First-principles data

formula	symmetry	method	remark	energy of formation [eV/atom]
BiAs	R3m	PET-MAD-S 1.6 (machine-learned potential)	doubtful: it relaxed to a cell whose proportions differ from the given one's by over 8%	-0.02
Ti2Ba2N3F3	No. 8	DFT (LDA)	doubtful: it includes the strain energy of another functional's geometry	-2.38
Zr3SnS2Se6	No. 6	DFT (PBE)	doubtful: it includes the strain energy of another functional's geometry	-1.10
Pt3Cu3Al2	R-3m	DFT (PBE)	-	-0.42